PBE+D3 predicts that LuNaSSe (I41md) (+0.5% uniaxial strain along [110]) has a calculated VBM–CBM gap of 2.0 eV.